Task: estimate the r²SCAN result for ordered SrMg₁.₅Zn₀.₅Ge₂ [#115].
Answer: abs. cross section per particle volume (small sphere in water, 400–700 nm) 10 μm²/μm³ and abs. cross section per particle volume (small sphere in water, 700–1350 nm) 9.3 μm²/μm³

Q: What does r²SCAN give for YHfRu₂ [#225]?
A: The abs. cross section per particle volume (small sphere in water, 400–700 nm) is 14 μm²/μm³ and the abs. cross section per particle volume (small sphere in water, 700–1350 nm) is 7.2 μm²/μm³.

Task: estimate the r²SCAN result for LaPtP [#109].
Answer: abs. cross section per particle volume (small sphere in water, 400–700 nm) 13 μm²/μm³ and abs. cross section per particle volume (small sphere in water, 700–1350 nm) 5.4 μm²/μm³

Q: What does r²SCAN give for Sc₄ZrCu [#123]?
A: The abs. cross section per particle volume (small sphere in water, 400–700 nm) is 24 μm²/μm³ and the abs. cross section per particle volume (small sphere in water, 700–1350 nm) is 5.9 μm²/μm³.

Q: What does r²SCAN give for HfRu₆Al₅ [#71]?
A: The abs. cross section per particle volume (small sphere in water, 400–700 nm) is 18 μm²/μm³ and the abs. cross section per particle volume (small sphere in water, 700–1350 nm) is 8.3 μm²/μm³.

Task: estimate the r²SCAN result for Zr₂Ru₅B₂P [#127].
Answer: abs. cross section per particle volume (small sphere in water, 400–700 nm) 7.5 μm²/μm³ and abs. cross section per particle volume (small sphere in water, 700–1350 nm) 2.9 μm²/μm³

Task: estimate the r²SCAN result for V₃Cr₂B₆ [#65].
Answer: abs. cross section per particle volume (small sphere in water, 400–700 nm) 14 μm²/μm³ and abs. cross section per particle volume (small sphere in water, 700–1350 nm) 5.3 μm²/μm³

Q: What does r²SCAN give for La₂Cu₂Au [#12]?
A: The abs. cross section per particle volume (small sphere in water, 400–700 nm) is 26 μm²/μm³ and the abs. cross section per particle volume (small sphere in water, 700–1350 nm) is 4.5 μm²/μm³.